First-principles data

r2SCAN+rVV10 gives a surface Ir atom (bonded to H and 9 Ir; 1.2 Å below the adsorbate-free surface's top heavy atom) beside reacted AlH3(NMe3) (split into C3H11AlN (on Ir and O) and H (on Ir)) on Ir(111), with a quarter layer of O in fcc hollows (2×2) (coverage 0.98 per nm²) (remark: other products may be lower) an Ir-H bond distance of 1.59 angstrom, a shortest Ir–Ir bond length of 2.69 angstrom and a longest Ir–Ir bond of 2.75 angstrom.